Computed values

Within DFT-PBEsol, orthorhombic IrMoRhW (space group Pmmm, No. 47) is found to have a density of states within about 0.2 eV of the Fermi level of 0.461 states/eV per atom, a mean Fermi velocity of 7.184 10⁵ m/s, a shear modulus (Hill average) of 184.6 GPa, a Young's modulus (Hill average) of 467.2 GPa, a Poisson's ratio (Hill average) of 0.265 and a longitudinal speed of sound in a polycrystal of 5.922 km/s.
Within optPBE-vdW, trigonal S4Te2VW2 (space group P3m1, No. 156) is found to have a density of states within about 0.2 eV of the Fermi level of 0.267 states/eV per atom, a spin polarisation near the Fermi level of -17.81 % and a largest spin moment on one atom of 0.646 μB.
Within WC, Heusler Co2MnSi (space group Fm-3m, No. 225) (+1.6% biaxial strain in the (001) plane) is found to have a density of states within about 0.2 eV of the Fermi level of 0.313 states/eV per atom, a mean Fermi velocity of 4.985 10⁵ m/s, a spin polarisation near the Fermi level of 98.26 % and a largest spin moment on one atom of 2.874 μB. In the lab, unstrained Co2MnSi (L21, Fm-3m) shows an ordered moment of 3.6 μB (for Mn).
Within optB88-vdW, hexagonal TeTi (space group P-6m2, No. 187) is found to have a density of states within about 0.2 eV of the Fermi level of 0.369 states/eV per atom and a mean Fermi velocity of 1.884 10⁵ m/s.